Relaxed structures from a DFT study of interstitial Be at the As core of the 90° Shockley partial in GaAs (F-43m)

They can include metastable forms and reference structures, such as a clean host or a free molecule. Learned potentials proposed many of the starting structures, and made any amorphous part.

The defect in the dipole's cell (As288BeGa288, charge +2), relaxed in r2SCAN:
577
Lattice="19.6274 -19.6999 0.0151 21.968 19.6999 -0.0305 0 0 16.0337" pbc="T T T"
As 20.44 -16.827 0.018
Ga 22.727 -15.994 0.017
As 15.683 -13.534 0.019
As 22.618 -13.544 0.01
Ga 18.002 -12.71 0.018
As 10.982 -10.271 0.028
As 17.966 -10.251 0.012
Ga 13.312 -9.428 0.005
Ga 20.283 -9.434 0.007
As 20.314 -6.975 0.004
Ga 29.434 -6.284 0
Ga 22.629 -6.154 -0.002
Ga 8.602 -6.135 0.02
Ga 15.697 -6.148 0.003
As 29.413 -3.866 -0.004
As 8.513 -3.671 0.023
As 15.818 -3.688 -0.001
Ga 3.824 -2.875 0.019
Ga 18.176 -2.871 0
As 18.511 -0.423 -0.003
Ga 1.134 0.421 0.022
As 35.452 2.83 0.01
As 21.138 2.873 -0.01
As 14.352 3.006 -0.006
Ga 23.473 3.707 -0.014
Ga 37.765 3.709 0.001
Ga 16.641 3.762 -0.007
As 30.606 6.083 0.023
As 16.708 6.197 0
As 23.583 6.161 -0.007
Ga 32.944 6.936 0.009
Ga 19.006 6.998 -0.007
Ga 25.916 6.968 -0.003
As 19.026 9.444 -0.002
As 25.951 9.43 -0.002
Ga 14.425 10.228 0.02
Ga 28.278 10.247 0.01
Ga 21.326 10.267 -0.007
As 14.405 12.68 0.035
As 21.289 12.722 -0.008
As 28.253 12.715 -0.003
Ga 16.7 13.479 -0.011
Ga 23.593 13.54 -0.009
As 23.486 15.998 -0.014
Ga 18.869 16.814 -0.018
Ga 31.668 -3.093 0.051
As 3.485 -0.419 0.07
Ga 7.904 0.425 0.075
Ga 30.592 3.593 0.058
As 31.575 -0.663 0.203
Ga 13.895 0.623 0.244
Ga 11.623 0.622 1.336
Be 33.077 -1.334 1.566
As 12.233 -3.581 1.865
Ga 24.304 0.425 1.925
As 10.968 2.941 1.905
Ga 8.71 7.028 1.95
As 16.993 -16.817 2.026
Ga 19.294 -15.983 2.025
As 19.173 -13.533 2.019
As 26.052 -13.495 1.991
Ga 14.473 -12.757 2.026
Ga 21.474 -12.712 2.013
As 14.465 -10.272 2.015
As 21.432 -10.26 2.009
As 28.316 -10.239 1.986
Ga 30.631 -9.481 1.998
Ga 9.818 -9.41 2.033
Ga 16.797 -9.439 2.018
Ga 23.732 -9.436 2.007
As 16.833 -6.969 2.021
As 23.749 -6.986 2.004
As 30.613 -7.042 1.994
As 9.829 -6.915 2.02
Ga 19.168 -6.155 2.011
Ga 26.051 -6.182 1.997
Ga 12.174 -6.07 1.951
As 5.032 -3.68 2.031
As 19.291 -3.693 2.014
As 26.125 -3.727 1.997
Ga 35.283 -2.95 2.045
Ga 21.627 -2.86 1.997
Ga 28.42 -2.934 2.003
Ga 14.666 -2.825 1.983
As 28.654 -0.472 1.983
As 34.978 -0.527 2.016
As 21.947 -0.411 1.978
Ga 17.475 0.433 2.017
Ga 39.311 0.433 1.988
As 4.246 2.876 2.007
As 17.71 2.883 1.999
As 24.631 2.869 1.98
Ga 34.184 3.536 2.028
Ga 20.02 3.707 1.996
Ga 27.01 3.657 1.987
Ga 6.496 3.768 1.967
Ga 13.214 3.831 1.975
As 34.106 6.045 2.008
As 27.089 6.128 1.994
As 13.27 6.248 2
As 20.128 6.16 1.997
Ga 29.44 6.924 2.031
Ga 15.575 7.001 2.004
Ga 22.439 6.988 1.997
As 15.581 9.44 2.014
As 22.475 9.446 1.998
As 29.465 9.415 2.012
Ga 17.878 10.247 2.002
Ga 24.791 10.266 1.999
As 17.842 12.694 2.003
As 24.767 12.728 1.998
Ga 20.129 13.531 1.998
Ga 27.085 13.556 2.003
As 20.016 15.985 1.993
Ga 22.301 16.815 1.989
As 22.003 19.273 1.991
Ga 32.895 -6.224 2.057
Ga 7.351 -2.813 2.066
As 15.172 -0.404 2.062
Ga 4.652 0.432 2.067
As 31.722 2.723 2.101
As 32.875 -3.668 2.151
As 7.039 -0.355 2.205
Ga 30.926 0.384 2.37
As 11.756 -0.37 3.67
Ga 11.17 -2.771 3.921
Ga 27.562 0.406 3.941
Ga 9.861 3.818 3.936
As 9.85 6.245 3.947
As 20.447 -16.822 4.03
Ga 22.734 -15.985 4.024
As 15.691 -13.536 4.027
As 22.621 -13.538 4.017
Ga 18.008 -12.712 4.022
Ga 24.91 -12.714 4.009
As 10.982 -10.279 4.03
As 17.971 -10.256 4.018
As 24.866 -10.27 4.007
Ga 27.16 -9.471 3.994
Ga 13.302 -9.402 4.011
Ga 20.286 -9.438 4.014
As 20.315 -6.982 4.012
As 27.155 -7.039 3.997
As 13.32 -6.91 3.989
Ga 29.462 -6.322 4.004
Ga 22.625 -6.156 4.007
Ga 15.674 -6.118 4.021
Ga 8.674 -6.028 4.03
As 29.457 -3.909 3.976
As 22.732 -3.701 4.004
As 15.766 -3.648 4.03
As 8.697 -3.514 4.033
Ga 3.8 -2.887 4.025
Ga 18.146 -2.852 4.014
Ga 25.042 -2.882 3.999
As 3.473 -0.428 4.026
As 25.278 -0.428 3.986
As 38.252 -0.418 4.015
Ga 1.15 0.428 4.012
Ga 20.845 0.428 4.008
Ga 35.935 0.423 4.027
As 28.138 2.817 4.019
As 35.464 2.845 4.028
As 14.29 2.887 3.961
As 21.146 2.875 3.996
As 7.58 2.995 3.992
Ga 16.586 3.704 3.999
Ga 23.483 3.704 3.987
Ga 37.781 3.711 4
As 16.682 6.156 4.005
As 23.594 6.165 3.995
Ga 32.943 6.925 4.012
Ga 12.142 7.031 4.001
Ga 18.986 6.971 4.001
Ga 25.927 6.982 3.993
As 19.015 9.422 4.003
As 12.131 9.459 4.004
As 25.971 9.452 3.998
Ga 14.43 10.241 4.01
Ga 21.316 10.253 4.003
Ga 28.303 10.285 4.007
As 14.414 12.69 4.037
As 21.28 12.709 4.002
As 28.309 12.772 4
Ga 16.712 13.476 4.023
Ga 23.584 13.529 4.001
As 23.47 15.986 3.996
Ga 18.896 16.82 4.014
As 36.28 -3.785 4.078
As 18.49 -0.405 4.06
Ga 14.057 0.423 4.057
Ga 30.579 3.576 4.101
As 30.6 6.07 4.059
Ga 31.653 -2.999 4.224
Ga 8.059 0.611 4.266
As 31.145 -0.609 4.725
Ga 10.328 0.615 5.355
As 28.84 -0.616 5.752
As 10.947 2.936 5.916
As 16.987 -16.819 6.044
Ga 19.29 -15.985 6.037
As 19.17 -13.533 6.03
As 26.048 -13.498 6.026
Ga 14.513 -12.704 6.028
Ga 21.474 -12.714 6.025
As 21.433 -10.261 6.02
As 28.31 -10.251 5.999
As 14.484 -10.237 6.013
Ga 30.611 -9.473 6.024
Ga 9.818 -9.412 6.031
Ga 16.813 -9.426 6.02
Ga 23.733 -9.438 6.009
As 16.845 -6.965 6.013
As 23.751 -6.99 6.009
As 30.604 -7.044 6.026
As 9.829 -6.918 6.031
Ga 19.176 -6.152 6.014
Ga 26.056 -6.199 6.004
Ga 12.171 -6.069 6.011
As 26.123 -3.754 6
As 5.011 -3.705 6.022
As 19.293 -3.695 6.009
As 12.224 -3.575 6.006
Ga 28.424 -3.018 5.968
Ga 21.626 -2.864 6.008
Ga 35.097 -2.932 6.035
Ga 7.321 -2.836 6.019
As 34.829 -0.474 5.965
As 21.933 -0.415 6.015
Ga 24.247 0.445 6.001
Ga 39.357 0.436 6.006
As 4.24 2.886 6.016
As 17.693 2.874 6.006
As 24.608 2.884 6.001
Ga 13.237 3.736 5.971
Ga 20.014 3.697 5.999
Ga 26.97 3.701 5.991
Ga 34.261 3.686 6.046
Ga 6.504 3.766 6.023
As 34.162 6.147 6.018
As 13.259 6.18 5.989
As 20.123 6.154 6.005
As 27.074 6.159 6.007
Ga 8.71 7.014 5.967
Ga 15.554 6.988 6.003
Ga 22.437 6.978 6
Ga 29.423 6.955 6.034
As 15.57 9.433 6.013
As 22.472 9.436 6.005
As 29.459 9.435 6.017
Ga 17.876 10.224 6.011
Ga 24.789 10.252 6.004
As 17.852 12.666 6.018
As 24.759 12.713 6.003
Ga 20.133 13.525 6.011
Ga 27.076 13.535 6
As 20.037 15.98 6.016
Ga 22.318 16.82 6.011
As 22.055 19.284 6.01
Ga 32.895 -6.266 6.072
As 32.875 -3.835 6.133
Ga 14.631 -2.794 6.057
As 6.793 -0.414 6.103
Ga 4.498 0.435 6.051
Ga 17.321 0.432 6.064
As 31.925 2.826 6.128
As 14.925 -0.341 6.194
Ga 32.582 0.45 6.411
As 10.196 -0.399 7.676
Ga 10.829 -2.798 7.922
As 25.468 -0.418 7.922
Ga 27.857 0.425 7.87
Ga 35.944 0.381 7.939
Ga 9.874 3.784 7.933
As 20.451 -16.822 8.043
Ga 22.736 -15.985 8.038
As 15.685 -13.532 8.037
As 22.629 -13.532 8.028
Ga 18.004 -12.707 8.035
Ga 24.908 -12.672 8.019
As 10.981 -10.262 8.041
As 17.969 -10.248 8.029
As 24.879 -10.232 8.015
Ga 13.312 -9.424 8.02
Ga 20.286 -9.431 8.023
Ga 27.181 -9.432 8.003
As 20.317 -6.972 8.021
As 27.198 -6.986 8.009
As 13.349 -6.949 7.996
Ga 22.633 -6.15 8.014
Ga 29.502 -6.196 8.023
Ga 8.602 -6.134 8.036
Ga 15.695 -6.146 8.021
As 36.241 -3.789 8.019
As 8.513 -3.669 8.039
As 15.814 -3.686 8.017
As 22.749 -3.69 8.009
As 29.56 -3.741 8.009
Ga 3.83 -2.877 8.042
Ga 18.171 -2.869 8.019
Ga 25.069 -2.861 7.996
As 18.503 -0.421 8.019
As 38.253 -0.434 7.998
Ga 20.825 0.432 8.005
As 35.461 2.82 8.037
As 7.63 2.891 8.005
As 21.134 2.877 8.009
As 28.179 2.858 7.967
As 14.351 3.005 8.009
Ga 23.469 3.712 8.005
Ga 37.77 3.712 8.022
Ga 16.639 3.765 8.006
As 30.602 6.101 8.035
As 9.841 6.213 7.965
As 16.705 6.201 8.009
As 23.581 6.166 8.01
Ga 32.941 6.948 8.019
Ga 12.14 6.99 7.991
Ga 19.006 6.996 8.011
Ga 25.913 6.973 8.014
As 12.134 9.418 7.996
As 19.026 9.441 8.019
As 25.95 9.434 8.014
Ga 14.431 10.217 8.027
Ga 28.278 10.249 8.022
Ga 21.326 10.263 8.012
As 21.291 12.717 8.016
As 28.253 12.717 8.012
Ga 16.694 13.471 8.009
Ga 23.596 13.536 8.012
As 23.494 15.993 8.014
Ga 18.867 16.802 8.012
As 3.503 -0.42 8.1
Ga 1.164 0.427 8.066
Ga 7.905 0.425 8.091
Ga 30.589 3.617 8.075
As 14.406 12.654 8.059
Ga 31.871 -3.005 8.194
Ga 13.895 0.623 8.26
As 32.44 -0.62 8.696
Ga 11.622 0.62 9.353
As 34.71 -0.609 9.804
As 12.232 -3.579 9.883
As 28.75 -0.472 9.92
Ga 24.31 0.429 9.944
As 10.967 2.938 9.92
As 16.997 -16.818 10.045
Ga 19.298 -15.981 10.044
As 19.174 -13.531 10.036
As 26.047 -13.501 10.009
Ga 14.472 -12.749 10.04
Ga 21.476 -12.709 10.029
As 14.465 -10.266 10.031
As 21.437 -10.256 10.024
As 28.305 -10.255 10.003
Ga 30.613 -9.505 10.009
Ga 9.818 -9.404 10.048
Ga 16.798 -9.436 10.034
Ga 23.737 -9.43 10.021
As 30.602 -7.081 10.01
As 16.834 -6.967 10.037
As 23.76 -6.979 10.016
As 9.829 -6.911 10.037
Ga 19.169 -6.153 10.026
Ga 26.064 -6.171 10.007
Ga 12.174 -6.067 9.968
As 19.291 -3.691 10.03
As 26.151 -3.716 10
Ga 35.107 -3.026 10.032
Ga 21.627 -2.857 10.01
Ga 28.455 -2.929 10.003
Ga 14.665 -2.824 10.001
As 21.952 -0.409 9.995
Ga 17.47 0.438 10.038
Ga 39.295 0.431 10.016
As 4.247 2.873 10.027
As 17.707 2.888 10.015
As 24.631 2.874 9.996
Ga 34.158 3.566 10.027
Ga 20.019 3.709 10.015
Ga 27.008 3.665 10.004
Ga 6.496 3.764 9.984
Ga 13.213 3.828 9.991
As 27.088 6.134 10.011
As 34.103 6.067 10.016
As 13.27 6.243 10.015
As 20.126 6.161 10.017
Ga 29.436 6.939 10.046
Ga 8.703 7.016 9.965
Ga 15.577 6.993 10.019
Ga 22.438 6.988 10.016
As 15.581 9.427 10.028
As 22.475 9.445 10.018
As 29.463 9.425 10.027
Ga 17.873 10.247 10.023
Ga 24.792 10.264 10.019
As 17.834 12.695 10.027
As 24.769 12.725 10.018
Ga 20.124 13.525 10.018
Ga 27.088 13.553 10.022
As 20.014 15.979 10.018
Ga 22.298 16.814 10.012
As 21.992 19.273 10.016
Ga 32.887 -6.304 10.104
As 5.038 -3.683 10.052
Ga 7.355 -2.815 10.085
As 15.169 -0.402 10.082
Ga 4.663 0.431 10.093
As 31.702 2.771 10.123
As 32.857 -3.878 10.208
As 7.047 -0.357 10.225
Ga 31 0.399 10.375
As 11.755 -0.37 11.689
Ga 11.17 -2.772 11.94
Ga 27.64 0.391 11.906
As 20.448 -16.824 12.047
Ga 22.734 -15.986 12.042
As 15.679 -13.544 12.039
As 22.618 -13.54 12.034
Ga 17.999 -12.718 12.037
Ga 24.907 -12.717 12.026
As 10.983 -10.27 12.046
As 17.968 -10.26 12.033
As 24.86 -10.274 12.023
Ga 27.154 -9.477 12.01
Ga 13.304 -9.397 12.027
Ga 20.285 -9.44 12.028
As 20.317 -6.983 12.025
As 27.147 -7.046 12.011
As 13.322 -6.906 12.006
Ga 29.455 -6.336 12.009
Ga 22.628 -6.154 12.017
Ga 15.676 -6.116 12.038
Ga 8.675 -6.029 12.049
As 29.447 -3.923 11.989
As 22.739 -3.699 12.01
As 15.768 -3.646 12.047
Ga 3.801 -2.888 12.043
Ga 25.051 -2.876 11.998
Ga 18.148 -2.85 12.03
As 3.469 -0.43 12.044
As 25.331 -0.424 11.98
As 38.097 -0.429 11.959
Ga 1.143 0.425 12.03
Ga 20.851 0.428 12.026
Ga 35.71 0.411 11.958
As 28.146 2.818 12.027
As 14.289 2.888 11.98
As 21.147 2.875 12.014
As 35.425 2.854 12.02
As 7.58 2.991 12.009
Ga 16.585 3.705 12.018
Ga 23.485 3.703 12.006
Ga 37.762 3.699 12.006
Ga 9.861 3.813 11.953
As 9.847 6.237 11.962
As 16.681 6.157 12.026
As 23.595 6.164 12.013
Ga 32.942 6.937 12.027
Ga 12.139 7.022 12.016
Ga 18.984 6.971 12.02
Ga 25.929 6.98 12.015
As 12.128 9.444 12.016
As 19.013 9.422 12.022
As 25.972 9.45 12.018
Ga 14.438 10.197 12.04
Ga 21.314 10.253 12.022
Ga 28.304 10.285 12.027
As 21.279 12.708 12.021
As 28.31 12.771 12.02
Ga 16.685 13.493 12.037
Ga 23.583 13.527 12.018
As 23.471 15.983 12.013
Ga 18.852 16.818 12.013
As 36.226 -3.755 12.066
As 8.699 -3.516 12.053
As 18.493 -0.403 12.077
Ga 14.056 0.424 12.076
Ga 30.566 3.616 12.116
As 30.595 6.098 12.075
As 14.42 12.623 12.069
Ga 31.658 -3.037 12.184
Ga 8.063 0.609 12.285
As 31.144 -0.632 12.639
Ga 10.331 0.615 13.378
As 28.859 -0.634 13.754
As 10.948 2.936 13.935
As 16.969 -16.823 14.046
Ga 19.278 -15.993 14.047
As 19.161 -13.54 14.045
As 26.044 -13.504 14.042
Ga 14.512 -12.704 14.043
Ga 21.466 -12.721 14.04
As 21.425 -10.267 14.036
As 28.302 -10.262 14.014
As 14.485 -10.237 14.029
Ga 30.605 -9.487 14.033
Ga 16.814 -9.426 14.035
Ga 23.724 -9.445 14.025
As 30.586 -7.063 14.038
As 16.847 -6.965 14.029
As 23.739 -6.996 14.023
Ga 19.178 -6.152 14.028
Ga 26.042 -6.206 14.014
Ga 12.172 -6.069 14.03
As 26.099 -3.758 14.008
As 5.011 -3.707 14.039
As 19.3 -3.694 14.023
As 12.225 -3.575 14.025
Ga 28.4 -3.036 13.969
Ga 21.635 -2.864 14.019
Ga 7.322 -2.837 14.038
As 34.774 -0.466 14.013
As 21.958 -0.416 14.024
Ga 24.282 0.436 14.002
Ga 39.265 0.424 13.974
As 4.24 2.883 14.032
As 17.693 2.874 14.025
As 24.615 2.878 14.017
Ga 13.237 3.736 13.991
Ga 20.015 3.695 14.017
Ga 26.978 3.688 14.008
Ga 6.503 3.762 14.039
As 27.078 6.149 14.025
As 13.259 6.18 14.008
As 20.124 6.153 14.022
As 34.16 6.153 14.032
Ga 8.706 7.006 13.981
Ga 15.556 6.979 14.032
Ga 22.438 6.977 14.018
As 15.573 9.422 14.049
As 22.473 9.435 14.022
As 29.459 9.435 14.039
Ga 17.872 10.231 14.026
Ga 24.79 10.251 14.022
As 17.844 12.677 14.024
As 24.76 12.712 14.02
Ga 20.125 13.533 14.022
Ga 27.077 13.534 14.018
As 20.021 15.99 14.013
Ga 22.304 16.824 14.014
As 21.995 19.283 13.996
Ga 9.82 -9.414 14.052
As 9.83 -6.919 14.05
Ga 32.881 -6.293 14.068
As 32.844 -3.866 14.121
Ga 35.055 -2.925 14.053
Ga 14.633 -2.794 14.075
As 6.793 -0.415 14.121
Ga 4.498 0.433 14.065
Ga 17.323 0.432 14.081
As 31.912 2.843 14.118
Ga 34.243 3.694 14.053
Ga 29.424 6.957 14.06
As 14.926 -0.34 14.212
Ga 32.522 0.462 14.313
As 10.195 -0.4 15.696
Ga 10.829 -2.799 15.94
As 25.475 -0.426 15.944
Ga 27.876 0.4 15.891
Ga 24.897 -12.69 16.035
As 24.857 -10.255 16.033
Ga 27.155 -9.47 16.019
As 13.35 -6.952 16.014
As 27.142 -7.038 16.025
As 36.245 -3.781 16.016
As 22.745 -3.694 16.027
Ga 25.063 -2.866 16.015
As 38.233 -0.426 16.005
Ga 20.837 0.427 16.012
Ga 35.913 0.394 15.994
As 28.184 2.839 15.987
As 7.631 2.892 16.022
Ga 9.874 3.786 15.952
As 9.842 6.216 15.982
Ga 12.14 6.994 16.01
As 12.132 9.426 16.014
